First-principles data

[r2SCAN] amorphous InGaZnO4, Ga atom (bonded to 4 O; 3.28 Å from the defect) at interstitial H (charge -1; as H on metal; nearest metals Zn at 1.6 Å, Zn at 1.7 Å, In at 3.2 Å, In at 3.2 Å and Ga at 3.3 Å) (remark: such values missed their lab check; a learned potential made the glass; usually not the lowest form at this charge): NQCC C_Q for Ga-71 = -11.2 MHz, electric-field-gradient (EFG) asymmetry η = 0.59
[LAK on r2SCAN geometries] Ga2O3 (amorphous), Ga atom (bonded to 5 O; 2.94 Å from the defect) at interstitial H (charge -1; as H on metal; nearest metals Ga at 1.5 Å, Ga at 2.9 Å, Ga at 2.9 Å, Ga at 3.0 Å and Ga at 3.3 Å) (remark: such values missed their lab check; a learned potential made the glass; usually not the lowest form at this charge; the sign means little, as η is near 1): NQCC C_Q for Ga-71 = -12.6 MHz
[r2SCAN] non-crystalline In–Ga–Zn oxide with [In]:[Ga]:[Zn] = 1:3:2, Ga atom (bonded to 5 O; 3.93 Å from the defect) at an O vacancy holding one H (charge +1; as H on metal; the missing O was bonded to 1 Ga and 3 Zn; nearest metals Ga at 1.7 Å, Zn at 2.1 Å, Zn at 2.1 Å, Zn at 2.3 Å and Ga at 3.0 Å) (remark: such values missed their lab check; a learned potential made the glass): NQCC C_Q for Ga-71 = 33.3 MHz, electric-field-gradient (EFG) asymmetry η = 0.14
[r2SCAN] non-crystalline In–Ga–Zn oxide with [In]:[Ga]:[Zn] = 3:1:2, Ga atom (bonded to 4 O at 1.84 to 1.88 Å) (the lower in coupling of 2 such), defect-free, quenched sample 4 (remark: such values missed their lab check; a learned potential made the glass): NQCC C_Q for Ga-71 = -14.2 MHz, electric-field-gradient (EFG) asymmetry η = 0.57
[LAK on r2SCAN geometries] amorphous Ga-Zn-O with Ga:Zn = 2:1, Ga atom (bonded to 4 O at 1.82 to 1.87 Å) (the higher in coupling of 2 such), defect-free, quenched sample 1 (remark: such values missed their lab check; a learned potential made the glass): NQCC C_Q for Ga-71 = 17.3 MHz
[HSE06 on r2SCAN geometries] amorphous In-Ga-Zn oxide (In:Ga:Zn = 3:2:1), Ga atom (bonded to 4 O; 3.70 Å from the defect) at an O vacancy (charge 0; the missing O was bonded to 2 In and 2 Ga; nearest metals In at 1.9 Å, Ga at 2.2 Å, In at 2.3 Å, Ga at 2.4 Å and In at 2.9 Å) (remark: such values missed their lab check; a learned potential made the glass): NQCC C_Q for Ga-71 = 24.6 MHz
[r2SCAN] non-crystalline In–Ga–Zn oxide with [In]:[Ga]:[Zn] = 1:2:1, Ga atom (bonded to 5 O at 1.87 to 2.02 Å), defect-free, quenched sample 4 (remark: such values missed their lab check; a learned potential made the glass): NQCC C_Q for Ga-71 = 11.9 MHz, electric-field-gradient (EFG) asymmetry η = 0.66
[LAK on r2SCAN geometries] non-crystalline In–Ga–Zn oxide with [In]:[Ga]:[Zn] = 2:2:1, Ga atom (bonded to 4 O at 1.80 to 1.88 Å), defect-free, quenched sample 7 (remark: such values missed their lab check; a learned potential made the glass): NQCC C_Q for Ga-71 = -17.9 MHz
[HSE06 on r2SCAN geometries] non-crystalline In–Ga–Zn oxide with [In]:[Ga]:[Zn] = 2:1:1, Ga atom (bonded to 4 O; 3.70 Å from the defect) at an O vacancy (charge 0; the missing O was bonded to 1 In, 1 Ga and 1 Zn; nearest metals Ga at 1.5 Å, In at 1.9 Å, Zn at 2.5 Å, Ga at 3.4 Å and Zn at 3.5 Å) (remark: such values missed their lab check; a learned potential made the glass; the sign means little, as η is near 1): NQCC C_Q for Ga-71 = -9.7 MHz
[LAK on r2SCAN geometries] amorphous Ga-Zn-O with Ga:Zn = 1:2, Ga atom (with a share of the trapped electrons; neighbours O at 1.82, 1.96 and 1.97 Å; nearest metal Ga at 2.42 Å; 1.64 Å from the defect) at an O vacancy (charge 0; the missing O was bonded to 2 Ga and 2 Zn; nearest metals Ga at 1.6 Å, Ga at 1.7 Å, Zn at 2.6 Å, Zn at 2.8 Å and Zn at 3.3 Å) (remark: such values missed their lab check; a learned potential made the glass; includes a lasting rearrangement of the glass; the sign means little, as η is near 1): NQCC C_Q for Ga-71 = -20.3 MHz, electric-field-gradient (EFG) asymmetry η = 0.97
[LAK on r2SCAN geometries] amorphous In-Ga-O with In:Ga = 1:1, Ga atom (bonded to 6 O; 3.43 Å from the defect) at interstitial H (charge -1; as H on metal; nearest metals In at 1.8 Å, Ga at 2.1 Å, In at 2.3 Å, Ga at 3.3 Å and In at 3.4 Å) (remark: such values missed their lab check; a learned potential made the glass; usually not the lowest form at this charge): NQCC C_Q for Ga-71 = 18.5 MHz
[LAK on r2SCAN geometries] amorphous In-Ga oxide (In:Ga = 3:1), Ga atom (bonded to 4 O; 3.91 Å from the defect) at an O vacancy (charge 0; the missing O was bonded to 4 In; nearest metals In at 1.8 Å, In at 2.2 Å, In at 2.3 Å, In at 2.4 Å and Ga at 3.6 Å) (remark: such values missed their lab check; a learned potential made the glass): NQCC C_Q for Ga-71 = 18.4 MHz
[LAK on r2SCAN geometries] non-crystalline In–Ga–Zn oxide with [In]:[Ga]:[Zn] = 4:2:3, Ga atom (bonded to 4 O; 3.93 Å from the defect) at an O vacancy holding one H (charge -1; as H on metal; the missing O was bonded to 3 In and 1 Zn; nearest metals In at 2.2 Å, In at 2.2 Å, Zn at 2.3 Å, In at 2.3 Å and Ga at 3.2 Å) (remark: such values missed their lab check; a learned potential made the glass; it may ionize in a larger cell; metals trap two of the electrons, and in HSE06 such forms are almost never as stable as charge +1): NQCC C_Q for Ga-71 = 16.4 MHz
[r2SCAN with semicore states] amorphous Ga-Zn-O with Ga:Zn = 5:1, Ga atom (bonded to 5 O at 1.88 to 2.11 Å), defect-free, quenched sample 1 (remark: such values missed their lab check; a learned potential made the glass): NQCC C_Q for Ga-71 = -11.9 MHz
[HSE06 on r2SCAN geometries] non-crystalline In–Ga–Zn oxide with [In]:[Ga]:[Zn] = 1:4:1, Ga atom (bonded to 5 O; 3.64 Å from the defect) at interstitial H (charge -1; as H on metal; nearest metals Zn at 1.6 Å, Ga at 1.8 Å, Ga at 2.7 Å, Ga at 3.4 Å and Ga at 3.4 Å) (remark: such values missed their lab check; a learned potential made the glass; usually not the lowest form at this charge): NQCC C_Q for Ga-71 = 16.0 MHz
[r2SCAN] amorphous In-Ga oxide (In:Ga = 2:1), Ga atom (neighbours O at 1.87, 1.89, 1.95 and 1.98 Å; H at 1.93 Å; nearest metal In at 3.03 Å; 1.93 Å from the defect) at an O vacancy holding one H (charge -1; as H on metal; the missing O was bonded to 3 In and 1 Ga; nearest metals In at 1.7 Å, Ga at 2.2 Å, In at 2.2 Å, Ga at 2.5 Å and Ga at 3.5 Å) (remark: such values missed their lab check; a learned potential made the glass; metals trap two of the electrons, and in HSE06 such forms are almost never as stable as charge +1): NQCC C_Q for Ga-71 = 10.3 MHz, electric-field-gradient (EFG) asymmetry η = 0.38